| formula | case | theory | remark | ⁶⁷Zn quadrupole coupling constant (C_Q) [MHz] |
|---|---|---|---|---|
| InGaZnO$_{4}$ quenched into the amorphous state at 270 K ps⁻¹ | Zn atom (bonded to 5 O at 1.94 to 2.31 Å), pristine structure from quench run 8 | LAK on r2SCAN geometries | such values missed their lab check; a learned potential made the glass; the sign means little, as η is near 1 | -19.3 |